{"formula": "CoFe2MnNi2", "sg": "P2/m", "xc": "PET-OMat-S (machine-learned potential)", "shear modulus (Hill average) [GPa]": 62.23, "Young's modulus (Hill average) [GPa]": 165.6}
{"formula": "HfPtS2Se2", "sg": "Pm", "case": "point defect Sb_Se (next to 2 Hf and 1 Pt), 1 out of 8", "xc": "PET-OMat-S+D3(BJ) (machine-learned potential)", "substitution energy [eV]": 1.28}